First-principles data

- rhombohedral Ag3NO3Se (space group R3c), Br incorporated on the Se sublattice, 1 out of 4: PBEsol+D3(BJ) (remark: doubtful: it includes the strain energy of another functional's geometry) substitution energy 3.68 eV
- cubic Bi4Si3O12 (space group I-43d), Cd incorporated on the Bi sublattice, 1 out of 8: MACE-MPA-0 (machine-learned potential) substitution energy 2.10 eV
- hexagonal InCuSc (space group P63/mmc), Hf incorporated on the Sc sublattice, 1 out of 12: DFT-PBEsol substitution energy 0.52 eV
- TiMnCu4Ga2 (space group P4/mmm), Ta substituting for Ti, 1 in 4: DFT (LDA) (remark: doubtful: it includes the strain energy of another functional's geometry) substitution energy 1.16 eV
- monoclinic NbLaBa2O6 (space group C2/m), Ir incorporated on the Nb sublattice, 1 out of 4: DFT-r2SCAN (remark: doubtful: two programs disagree under PBEsol) substitution energy 7.66 eV
- Rb2ThPbS4 (space group P2/m), Sr substituting for Pb, 1 in 4: r2SCAN+rVV10+SOC substitution energy -3.86 eV
- monoclinic PtPd3Ge2 (space group C2/c), Sb incorporated on the Ge sublattice, 1 out of 8: DFT-r2SCAN substitution energy 0.55 eV
- trigonal GeSb4S7 (space group P-3m1), Ag incorporated on the Ge sublattice, 1 out of 4: rev-vdW-DF2 (remark: doubtful) substitution energy 0.59 eV
- orthorhombic Cd7S3Se2Te2 (space group Imm2), Br incorporated on the Te sublattice, 1 out of 4: r2SCAN+D3(BJ)-ATM (remark: doubtful: it includes the strain energy of another functional's geometry) substitution energy 0.26 eV
- trigonal Sn2TaS4Se2 (space group P-3m1), Ga incorporated on the Sn sublattice, 1 out of 8: r2SCAN+rVV10 substitution energy 0.19 eV
- hexagonal Cu3Mg2Ge (space group P63/mmc), Cd incorporated on the Mg sublattice, 1 out of 12: DFT-HSE06 substitution energy 0.47 eV
- β-Ga2Se3, In incorporated on the Ga sublattice (site 2 of 2), 1 out of 12: DFT (LDA) (remark: doubtful: it includes the strain energy of another functional's geometry) substitution energy 0.26 eV